Compound & Symmetry & Case & Method & Volume [Å³/atom] \\
\hline
AuInSeTe & P3m1, no. 156 & at 4 GPa & DFT-PBE & 29.2 \\